Computed values

* hydrogen interstitial defect in a-In-Ga-O, In/Ga = 2/1, 180-atom sample no. 3: hybrid DFT (HSE06) (remark: a learned potential made the glass; the activation energy is too high, to judge by measurements) percolation barrier for migration, referenced to the deepest site, charge +1 1.53 eV
* hydroxylated m-ZrO₂(1̄11) slab carrying 4.5 bridging OH per nm², bis(ethylcyclopentadienyl)ruthenium adsorbed on a full inhibitor layer of butanethiol (bound by BuSH + OH* → C4H9S* + H2O; 3.0 per nm²), 1.33 nm² cell: r2SCAN+rVV10 (remark: not checked against measurements) molecular E_ads, negative for exothermic adsorption -0.90 eV